First-principles data

trigonal GeSi₁₁ in P31m, neutral Si vacancy (site 5 of 5), 36-atom cell by r2SCAN meta-GGA → mean outward shift of the defect site's first shell of neighbours -0.087 Å, largest shift of a host atom 0.314 Å
tetragonal Zr₂PdNiCu₂Ga₂ in P4̄m2, neutral Cu vacancy (14-fold site), 32-atom cell by r2SCAN meta-GGA → mean outward shift of the defect site's first shell of neighbours -0.027 Å, largest shift of a host atom 0.168 Å
In6GaAs6Sb in P1, neutral As vacancy (site 3 of 6), 28-atom cell by r2SCAN meta-GGA → mean outward shift of the defect site's first shell of neighbours -0.165 Å, largest shift of a host atom 1.057 Å
triclinic Ag₃Al₅ in P1, neutral Al vacancy (site 3 of 5), 32-atom cell by r2SCAN meta-GGA → mean outward shift of the defect site's first shell of neighbours -0.025 Å, largest shift of a host atom 0.062 Å
rhombohedral Pd₆AuIn₈ in R3̄, neutral Pd vacancy, 30-atom cell by r2SCAN meta-GGA → mean outward shift of the defect site's first shell of neighbours -0.045 Å, largest shift of a host atom 0.182 Å
orthorhombic HfTa₂WSi₂ in Fmm2, neutral Si-on-Ta antisite, 36-atom cell by r2SCAN meta-GGA → mean outward shift of the defect site's first shell of neighbours -0.005 Å, largest shift of a host atom 0.091 Å
monoclinic Mg₃Ga₂GeO₈ in Cm, neutral O vacancy (site 8 of 8), 28-atom cell by r2SCAN meta-GGA → mean outward shift of the defect site's first shell of neighbours -0.009 Å, largest shift of a host atom 0.072 Å
rhombohedral ordered W₀.₈₇₅Mo₀.₁₂₅ in R3̄m, neutral Mo vacancy, 32-atom cell by r2SCAN meta-GGA → mean outward shift of the defect site's first shell of neighbours -0.017 Å, largest shift of a host atom 0.029 Å
Ca6TiO8 in Fm-3m, neutral Ca vacancy, 30-atom cell by r2SCAN meta-GGA → mean outward shift of the defect site's first shell of neighbours 0.127 Å, largest shift of a host atom 0.136 Å
trigonal ordered In₀.₂₅Al₀.₇₅As₀.₇₅Sb₀.₂₅ in P3m1, neutral Sb-on-As antisite (next to 4 Al), 32-atom cell by HSE06 hybrid DFT → mean outward shift of the defect site's first shell of neighbours 0.120 Å, largest shift of a host atom 0.136 Å
trigonal ordered CdSe₀.₆₂₅Te₀.₃₇₅ in P3m1, neutral Te vacancy (site 1 of 3), 48-atom cell by HSE06 hybrid DFT → mean outward shift of the defect site's first shell of neighbours -0.371 Å, largest shift of a host atom 0.674 Å
tetragonal Sc₅Ni₂Bi in I4/mcm, neutral Bi vacancy, 32-atom cell by r2SCAN meta-GGA → mean outward shift of the defect site's first shell of neighbours -0.034 Å, largest shift of a host atom 0.164 Å